free-standing (001) slab of polar orthorhombic (Pca21) Hf0.5Zr0.5O2 with 4 cation layers, polarization along c, alternating Hf and Zr planes, 1×2 supercell, 1 O²⁻ moved from the negative to the positive surface per 53 Å² cell
functional: one-shot HSE06 on r2SCAN+rVV10 orbitals and geometries
remark: not checked against measurements; it may have no barrier to the lower form; only metastable; the k-mesh can miss a band edge
electron affinity (from the bulk band edge, polarization's positive face): 3.35 eV
electron affinity (from the bulk band edge, polarization's negative face): 2.62 eV

freestanding (001)-oriented monoclinic HfO2 (P21/c) thin film with a thickness of 6 cation layers, NH substituted for O on both faces, 1 per face per 26 Å² cell
functional: one-shot HSE06 on r2SCAN+rVV10 orbitals and geometries
remark: not checked against measurements; sensitive to the arrangement of H; the k-mesh can miss a band edge
electron affinity (from the bulk band edge, mean of both faces): 1.74 eV

free-standing (001) slab of polar orthorhombic (Pca21) ZrO2 with 3 cation layers, polar along c, each face carrying 2 H2O per 27 Å² cell, with 1 H⁺ fewer on the positive face and 1 more on the negative face
functional: one-shot HSE06 on r2SCAN+rVV10 orbitals and geometries
remark: not checked against measurements; sensitive to the arrangement of H; the k-mesh can miss a band edge
electron affinity (from the bulk band edge, polarization's positive face): 1.28 eV
electron affinity (from the bulk band edge, polarization's negative face): 0.95 eV